{"formula": "XeF2* on m-HfO2(001) fluorinated with 7.6 bridging F per nm²", "case": "intact molecule, surface coverage 0.95 nm^-2", "xc": "RPBE-D3//r2SCAN+rVV10", "remark": "not checked against measurements; one of several forms of this termination; the surface is metastable, as it has a lower form; at best metastable, as a reacted form is lower in r2SCAN+rVV10", "adsorption energy (negative if bound) [eV]": -0.71}
{"formula": "SiHBr3 adsorbed on Si-terminated C49-TiSi2(021) (axes a < c < b)", "xc": "RPBE//rev-vdW-DF2", "remark": "the same calculation in rev-vdW-DF2 missed its lab check", "adsorption energy E_ads (negative = bound) [eV]": 0.23, "energy of formation from HBr(g), SiH4(g) and H2(g) [eV]": -1.83}
{"formula": "adsorbed AsH3 on clean TiN(100)", "case": "intact molecule, surface coverage 0.86 nm^-2", "xc": "r2SCAN+rVV10", "remark": "this method missed its lab check; the program warned about an electronic state", "adsorption energy (negative if bound) [eV]": -0.57}
{"formula": "dmbd adsorbed on Ru(0001)", "case": "dmbd: 2,3-dimethylbutadiene", "xc": "optB88-vdW//rev-vdW-DF2", "remark": "the same calculation in rev-vdW-DF2 missed its lab check", "adsorption energy E_ads (negative = bound) [eV]": -2.28, "E_form using CH4 gas and H2 gas as references [eV]": 3.46}
{"formula": "HCl adsorbed on Rh(111) with an Cl precoverage of 7.0 nm⁻²", "case": "slab cell with a surface area of 1.01 nm²", "xc": "RPBE//rev-vdW-DF2", "remark": "the same calculation in rev-vdW-DF2 missed its lab check on clean surfaces", "adsorption energy E_ads (negative = bound) [eV]": 0.06}
{"formula": "SiF4 on trimethylsilylated α-cristobalite SiO2(101) (2.4 OSiMe3 and 2.4 OH per nm²)", "case": "intact molecule, surface coverage 0.61 nm^-2", "xc": "HSE06-D3//r2SCAN+rVV10", "remark": "not checked against measurements; one of several forms of this termination; at best metastable, as a reacted form is lower in r2SCAN+rVV10", "adsorption energy (negative if bound) [eV]": -0.37}
{"formula": "Ni(acac)2 adsorbed on Ni/Si-terminated NiSi(111)", "case": "acac: acetylacetonate", "xc": "optB88-vdW//rev-vdW-DF2", "remark": "the same calculation in rev-vdW-DF2 missed its lab check; an adsorbed state has a lower form, perhaps behind a barrier", "adsorption energy E_ads (negative = bound) [eV]": -2.65, "formation energy w.r.t. Ni(s) + CH4(g) + H2O(g) + H2(g) [eV]": 8.13}
{"formula": "W((CH3)3CN)2(N(CH3)2)2 adsorbed on Si-terminated tetragonal WSi2(112)", "xc": "RPBE//rev-vdW-DF2", "remark": "the same calculation in rev-vdW-DF2 missed its lab check", "adsorption energy E_ads (negative = bound) [eV]": -0.08, "formation energy w.r.t. W(s) + CH4(g) + NH3(g) + H2(g) [eV]": 12.53}
{"formula": "NEt3 adsorbed on bare monoclinic WO3(001)", "case": "intact molecule, surface coverage 0.92 nm^-2", "xc": "RPBE-D3//r2SCAN+rVV10", "adsorption energy (negative if bound) [eV]": -0.89}
{"formula": "HCHO adsorbed on Al/Sc-terminated Al3Sc(111)", "xc": "optB88-vdW//rev-vdW-DF2", "remark": "the same calculation in rev-vdW-DF2 missed its lab check", "adsorption energy E_ads (negative = bound) [eV]": -2.25, "energy of formation from CH4(g), H2O(g) and H2(g) [eV]": 0.02}
{"formula": "Ti(N(CH3)2)2Cl2 adsorbed on Al-terminated Al3Ti(110)", "xc": "optB88-vdW//rev-vdW-DF2", "remark": "the same calculation in rev-vdW-DF2 missed its lab check", "adsorption energy E_ads (negative = bound) [eV]": -2.23, "energy of formation from Ti(s), CH4(g), NH3(g), HCl(g) and H2(g) [eV]": -2.49}
{"formula": "hexafluorobutadiene adsorbed on fluorinated α-Al2O3(0001), with 15.3 bridging F per nm²", "case": "intact molecule, surface coverage 0.73 nm^-2", "xc": "rev-vdW-DF2//r2SCAN+rVV10", "remark": "not checked against measurements", "adsorption energy (negative if bound) [eV]": -0.29}
{"formula": "AlH2(EtCp) adsorbed on Al-terminated RuAl(100)", "xc": "RPBE//rev-vdW-DF2", "remark": "the same calculation in rev-vdW-DF2 missed its lab check", "adsorption energy E_ads (negative = bound) [eV]": -1.50, "formation energy (reference species: Al(s), CH4(g), H2(g)) [eV]": 7.15}
{"formula": "atomic O adsorbed on bare bixbyite Y2O3(111)", "case": "coverage 0.52 per nm²", "xc": "rev-vdW-DF2//r2SCAN+rVV10", "remark": "not checked against measurements", "adsorption energy (negative if bound) [eV]": -3.25, "binding energy relative to ½ O2 (negative = more stable than ½ O2) [eV]": -0.17}
{"formula": "atomic F adsorbed on hydroxylated β-Ga2O3(010), with 5.8 terminal OH and 5.8 bridging OH per nm²", "case": "adsorbate surface density 0.73 × 10¹⁸ m⁻²", "xc": "rev-vdW-DF2//r2SCAN+rVV10", "remark": "not checked against measurements; a bond of the surface opens", "adsorption energy (negative if bound) [eV]": -2.42, "binding energy relative to ½ F2 (negative = more stable than ½ F2) [eV]": -1.24}
{"formula": "atomic F adsorbed on chlorinated rutile TiO2(110), with 2.6 terminal Cl and 2.6 bridging Cl per nm²", "case": "coverage 0.87 per nm²", "xc": "HSE06-D3//r2SCAN+rVV10", "remark": "not checked against measurements; depends on the slab's thickness; a bond of the surface opens", "adsorption energy (negative if bound) [eV]": -2.99, "binding energy relative to ½ F2 (negative = more stable than ½ F2) [eV]": -2.22}
{"formula": "C2H6 on H-terminated Si(110), all top-layer Si dangling bonds capped by H", "case": "intact molecule, surface coverage 0.80 nm^-2", "xc": "rev-vdW-DF2//r2SCAN+rVV10", "remark": "not checked against measurements", "adsorption energy (negative if bound) [eV]": -0.17}
{"formula": "AlMe3 adsorbed on hydroxylated hexagonal La2O3(0001), with 10.0 OH per nm²", "case": "intact molecule, surface coverage 0.83 nm^-2", "xc": "rev-vdW-DF2//r2SCAN+rVV10", "remark": "not checked against measurements; one of several forms of this termination; counts from the monomer, though the vapour can be largely dimers; the surface is metastable, as it has a lower form; a bond of the surface opens", "adsorption energy (negative if bound) [eV]": -1.90}
{"formula": "adsorbed H2 on clean MgO(100)", "case": "intact molecule, surface coverage 0.71 nm^-2", "xc": "r2SCAN+rVV10", "adsorption energy (negative if bound) [eV]": -0.08}
{"formula": "HfCl4 on 1L h-BN, free-standing", "case": "intact molecule, surface coverage 0.74 nm^-2", "xc": "ωB97M-V//r2SCAN+rVV10", "remark": "not checked against measurements", "adsorption energy (negative if bound) [eV]": -0.48}
{"formula": "Mo(NtBu)2(NMe2)2 adsorbed on bare Cu2O(111)", "case": "coverage 0.81 per nm², intact", "xc": "HSE06-D3//r2SCAN+rVV10", "remark": "not checked against measurements", "adsorption energy (negative if bound) [eV]": -3.85}
{"formula": "pyrrole adsorbed on diamond(100)-(2×1), with one H on each dimer atom", "case": "coverage 0.99 per nm², intact", "xc": "RPBE-D3//r2SCAN+rVV10", "remark": "not checked against measurements", "adsorption energy (negative if bound) [eV]": -0.33}
{"formula": "adsorbed AlCl3 on β-Si3N4(0001) with surface densities of 6.0 nm⁻² OH and 6.0 nm⁻² NH", "case": "intact molecule, surface coverage 0.67 nm^-2", "xc": "RPA+rSE@PBEsol//r2SCAN+rVV10", "remark": "not checked against measurements; counts from the monomer, though the vapour can be largely dimers; the surface is metastable, as it has a lower form; a bond of the surface opens", "adsorption energy (negative if bound) [eV]": -2.09}
{"formula": "MoOI adsorbed on Mo(110) with an O precoverage of 10.7 nm⁻²", "case": "slab cell with a surface area of 1.12 nm²", "xc": "RPBE//rev-vdW-DF2", "remark": "the same calculation in rev-vdW-DF2 missed its lab check on clean surfaces; the layer rearranges into a higher form than its reference, and a lower one may exist; the layer has a lower arrangement that the search missed", "adsorption energy E_ads (negative = bound) [eV]": -2.90, "ΔΔE_ads vs. clean surface (positive = weaker binding) [eV]": 2.01}